hexagonal LaPdAu₄ [P-6m2] by r2SCAN → ħω_max 26 meV
tetragonal Ta₃Ga₂ [P4/mbm] by r2SCAN → ħω_max 39 meV
cubic Sc₃SnC [Pm-3m] by PBEsol + spin-orbit coupling → ħω_max 69 meV
hexagonal Zr₂NiAsP [P6₃/mmc] by r2SCAN → ħω_max 53 meV
tetragonal Pd₅TlAs [P4/mmm] by r2SCAN → ħω_max 31 meV
orthorhombic MgNiGa₂ [Cmcm] by r2SCAN → ħω_max 35 meV
rhombohedral Ti₂AlC [R3m] by r2SCAN → ħω_max 85 meV
YNiAl4 [Cmcm] by r2SCAN → ħω_max 52 meV
beta-SiC, electron transport by PBEsol on HSE06 bands (remark: The power factor isn't converged with the carriers' mesh of wavevectors) → ħω_max 121 meV
cubic HfSb [P2₁3] by r2SCAN → ħω_max 24 meV
AlTi4N3 [P63/mmc] by r2SCAN → ħω_max 78 meV
orthorhombic NbMoNi₆ [Pmm2] by r2SCAN → ħω_max 36 meV